At the r²SCAN+rVV10 level, iron(II) sulfide (FeS) in Cmme, No. 67 shows an electrons per atom (filled shells, Fe 3d) of 6.5, a band centre from the valence band top (filled shells, Fe 3d) of -3.08 eV, an electrons per atom (filled shells, S 3p) of 4.7 and a band centre from the valence band top (filled shells, S 3p) of -4.30 eV.

According to r2SCAN, LaRhAsO in P4/nmm has an electrons per atom (filled shells, As 4s) of 1.6, a band centre from the Fermi level (filled shells, As 4s) of -12.15 eV, an electrons per atom (filled shells, As 4p) of 3.5, a band centre from the Fermi level (filled shells, As 4p) of -4.30 eV, an electrons per atom (filled shells, O 2p) of 4.7 and a band centre from the Fermi level (filled shells, O 2p) of -4.37 eV.

At the r²SCAN+U shifted to the HSE06 gap level, SrCoPoO$_{5}$ in C2/c, No. 15 shows a refractive index at 589 nm (at 20° from a) of 2.06, a refractive index at 589 nm (at 44° from c) of 2.48 and a refractive index at 589 nm (along b) of 2.45.

At the HSE06 level, BaVSe3 in P21/m shows a computed band gap of 1.1 eV.

At the r2SCAN level, Sc$_{2}$RhPt$_{9}$ in P4/mmm, No. 123 shows a magnetisation of 0.15 T and a spin polarisation at Fermi level of -17 %.

At the r2SCAN level, CrNiPt$_{2}$ in P4/mmm, No. 123 shows an electrons per atom (filled shells, Cr 3d) of 5.0, a band centre from the Fermi level (filled shells, Cr 3d) of -1.98 eV, an electrons per atom (filled shells, Ni 3d) of 8.8, a band centre from the Fermi level (filled shells, Ni 3d) of -1.81 eV, an electrons per atom (filled shells, Pt 5d) of 8.9 and a band centre from the Fermi level (filled shells, Pt 5d) of -3.88 eV.

At the r2SCAN level, Hf$_{3}$TaB$_{4}$ in Pm, No. 6 shows a mean interband ε2 from 800 to 2500 nm of 13.

According to r²SCAN+rVV10, La6As2PSe3 in C2/m has an interband ε2 (3 eV) of 5.0 and an interband ε2 (5 eV) of 7.8.